Computed values

Calculations on orthorhombic Mo3Nb2W (space group Amm2) with hybrid DFT (HSE06) yield a DOS near EF (about ±0.2 eV) of 0.400 states/eV per atom.
Calculations on cubic RhTaGe (space group F-43m) with DFT (LDA) yield an E_f of -0.56 eV atom⁻¹.
With DFT (r2SCAN), we obtain for hexagonal CdZnLa (space group P63/mmc) a DOS near EF (about ±0.4 eV) of 0.816 states/eV per atom and a highest phonon frequency at q = 0 for the cell used in the calculation of 154.5 cm⁻¹.
Calculations on tetragonal Al2BP2As (space group I-4m2) (uniaxially strained by +2% along [100]) with DFT (r2SCAN) yield a lattice parameter c of 16.14 angstrom, a ρ_calc of 3.051 g/cm^3, an average nearest-neighbor distance ⟨dNN⟩ of 2.242 angstrom, a minimum first-shell distance around P of 2.117 angstrom, a largest P–ligand distance in the first coordination shell of 2.350 angstrom and an average lateral strain of -0.395 %.